Simulation summary

We ran linear response in r²SCAN on V$_3$CoBe$_3$B$_2$ (P$\bar{6}$2m, #189) (spin-orbit: if heavy) and found that its electron-phonon coupling constant λ is 0.66.

We ran r²SCAN+D4 on TiTa$_2$B$_3$ (Cmcm, #63) and found that its calculated bandgap is 0.00 eV.

We ran r²SCAN, with independent particles on Ti$_4$C$_2$ON (R$\bar{3}$m, #166) and found that its film k at 365 nm is 1.79 and its 365 nm refractive index (RI) of the film is 2.83.

We ran r2SCAN meta-GGA on SrIr$_2$P$_2$ (P3$_2$21, #154) and found that its highest principal lattice thermal conductivity (LTC) at 300 K from an r2SCAN phonon BTE calculation is 9.43 W/m·K.